At the r2SCAN on r2SCAN+rVV10 geometries level, a surface Rh atom (bonded to 9 Rh, and to Ta of the adsorbate; 0.1 Å below the adsorbate-free surface's top heavy atom) beside intact adsorbed TaCl5 on clean Rh(111) (coverage 1.01 × 10¹⁴ cm⁻²) shows a ground-state partial charge on Rh from Bader analysis of -0.18 e and a Rh Bader charge (core-hole state, incl. hole charge) of -0.26 e.
At the r2SCAN+rVV10 level, one Rh atom on free-standing monolayer 1H-MoS2 with two S vacancies, one in each face and as close as they can be, at 2% biaxial tension (where it lands) shows a Bader partial charge of rhodium of -0.17 e, a m_Hirshfeld(Rh) of 0.79 Bohr magnetons, a net magnetic moment (spin) of 1 Bohr magnetons and a minimum Rh–Mo separation of 2.55 angstrom.